Simulation summary

compound  system  method  remark  stable charge state at E_F = VBM of β-Ga₂O₃ [e]  stable charge with the Fermi level at the CBM of β-Ga₂O₃ [e]
V_O–H pair near the amorphous Al₂O₃/β-Ga₂O₃(-201) heterointerface  distance into β-Ga₂O₃ from interface 1: 6.0 Å  TASK  one site in one model; shallow levels aren't counted; the passivant doesn't stay bonded at the defect; its depth differs with its charge  3  1
an O vacancy near the interface of amorphous SiO2 on β-Ga2O3(-201)  1.3 Å into the amorphous SiO2 from interface 2, at a site bonded to 2 Si  r²SCAN  one site in one model; shallow levels aren't counted  2  0.00